{"formula": "orthorhombic cesium gold bromide Cs4AuBr3", "sg": "Cmmm", "case": "neutral Br vacancy (site 2 of 2), supercell of 32 atoms", "xc": "SOGGA", "total magnetic moment per cell [Bohr magnetons]": 1.004, "largest on-site spin moment [Bohr magnetons]": 0.009}
{"formula": "Sr2Ca6Ir", "sg": "Fm-3m", "case": "(111) surface, 19.5 Å film", "xc": "r²SCAN+SOC", "work function Φ [eV]": 2.75}
{"formula": "tetragonal Ta-Rh-Pt compound Ta5Rh4Pt(110) surface", "sg": "P4/mmm", "case": "d_slab = 8.0 Å", "xc": "r²SCAN+D3(BJ)+SOC", "work function Φ [eV]": 4.57}
{"formula": "NbMoS2Se2", "sg": "Imm2", "xc": "r²SCAN+rVV10", "electronic DOS in a window of about ±0.4 eV centered on the Fermi energy [states/eV per atom]": 0.350}
{"formula": "orthorhombic barium copper oxide Ba2CuO3", "sg": "Immm", "case": "Ru replacing Cu, 1 of 5 replaced", "xc": "DFT-HSE06", "remark": "doubtful: it includes the strain energy of another functional's geometry", "substitutional energy [eV]": -1.60}
{"formula": "Nb2AlC MAX phase", "sg": "P63/mmc", "xc": "rev-vdW-DF2", "electronic DOS in a window of about ±0.4 eV centered on the Fermi energy [states/eV per atom]": 0.369}
{"formula": "rhombohedral Li2PbGeCl6", "sg": "R3", "xc": "DFT (LDA)", "calculated widest band gap in the vicinity of the Fermi level [eV]": 3.575, "calculated energy of the lowest unoccupied state relative to the highest occupied state [eV]": 3.575}
{"formula": "triclinic sodium silver chloride NaAgCl6", "sg": "P-1", "case": "neutral interstitial Li, supercell of 32 atoms", "xc": "rVV10", "displacement d_max of the most displaced host atom [Å]": 0.367}
{"formula": "Ca5PdAu4", "case": "(110) film, about 8 Å thick", "xc": "DFT-PBEsol", "lattice parameter a [Å]": 5.013, "lattice parameter b [Å]": 17.76, "average nearest-neighbor distance ⟨d_NN⟩ [Å]": 2.986, "thickness between the outermost atoms [Å]": 5.045}
{"formula": "monoclinic Rb2BaCd2SeS3", "sg": "Cm", "xc": "DFT-PBEsol", "conduction-band effective mass [m₀]": 0.27}
{"formula": "orthorhombic Sr-Zn-Sn compound Sr3Zn2Sn2", "sg": "Immm", "xc": "DFT-r2SCAN", "electronic DOS in a window of about ±0.2 eV centered on the Fermi energy [states/eV per atom]": 0.407}
{"formula": "ScGe2", "sg": "Cmcm", "xc": "DFT-PBEsol", "E_f [eV atom⁻¹]": -0.66}
{"formula": "GdCu2Si2", "sg": "I4/mmm", "case": "(100) surface, 5.9 Å film", "xc": "DFT-r2SCAN", "spin polarization P close to the Fermi level [%]": 24.18, "largest on-site spin moment [Bohr magnetons]": 6.939}
{"formula": "orthorhombic titanium palladium silicide TiPdSi", "sg": "Pnma", "case": "Zr replacing Ti, 1 of 8 replaced", "xc": "DFT-r2SCAN", "lattice parameter a [Å]": 6.381, "lattice parameter b [Å]": 3.784, "unit-cell edge length c [Å]": 7.418, "average distance from the dopant site to its 15 nearest neighbors [Å]": 2.987, "lattice volume change on a per-atom basis [%]": 1.528}
{"formula": "CuPt-ordered InP0.5As0.5(11-20) surface", "case": "d_slab = 4.2 Å", "xc": "HSE06@PBE", "ionisation energy [eV]": 5.61}
{"formula": "GdTe2", "sg": "P4/nmm", "case": "(100) surface, 11.0 Å film", "xc": "HISS", "remark": "doubtful: it includes the strain energy of another functional's geometry", "surface formation energy [J/m²]": 0.52}